Simulation summary

According to r²SCAN+rVV10, a surface N atom (bonded to 3 Ga, and to Sn of the adsorbate; 0.1 Å above the adsorbate-free surface's top heavy atom) beside intact adsorbed Sn(NMe2)4 on bare GaN(10-10) (coverage 1.01 per nm²) has a shortest bond length N-Ga of 1.95 Å, a longest bond length N-Ga of 1.96 Å and a bond length N-Sn (to the adsorbate) of 2.12 Å.